Compound	Symmetry	Functional	Density of states within about 0.2 eV of the Fermi level [states/eV per atom]
Hf2InC MAX phase	P6_3/mmc	DFT (PBEsol)	0.251